CaSbO₄ (space group P-1), Cl replacing O (site 2 of 4), 1-in-16 replacement
functional: DD-PBE0
remark: doubtful
calculated largest gap near EF: 2.564 eV

SnGe₄S₄Se (space group Cm), neutral vacancy on the S sublattice (site 4 of 4), supercell of 30 atoms
functional: DFT (LDA)
calculated largest gap near EF: 0.218 eV
calculated gap between the highest occupied and lowest unoccupied levels: 0.218 eV

Cd3SnSe4 (space group I-42m), Li substituting for Sn, 1 in 4
functional: DFT (r2SCAN)
calculated largest gap near EF: 0.897 eV
calculated gap between the highest occupied and lowest unoccupied levels: 0.000 eV

MgSnFeF₆ (space group C2), neutral vacancy on the F sublattice (site 1 of 3), supercell of 27 atoms
functional: hybrid DFT (HSE06)
remark: doubtful
calculated largest gap near EF: 1.998 eV

LiBC (space group P6₃/mmc)
functional: DFT (PBEsol)
calculated largest gap near EF: 0.789 eV
calculated gap between the highest occupied and lowest unoccupied levels: 0.789 eV

Sn₂BiTaO₆ (space group R3), Hf replacing Ta, 1-in-4 replacement
functional: hybrid DFT (HSE06)
calculated largest gap near EF: 2.713 eV
calculated gap between the highest occupied and lowest unoccupied levels: 0.000 eV

YInSe₂ (space group R3m), neutral vacancy on the Y sublattice, supercell of 28 atoms
functional: DFT (PBEsol)
calculated largest gap near EF: 0.228 eV
calculated gap between the highest occupied and lowest unoccupied levels: 0.000 eV

Mo₄Se₃Te₅ (space group Pm), neutral vacancy on the Te sublattice (site 5 of 5), supercell of 24 atoms
functional: B3LYP
calculated largest gap near EF: 1.058 eV
calculated gap between the highest occupied and lowest unoccupied levels: 1.058 eV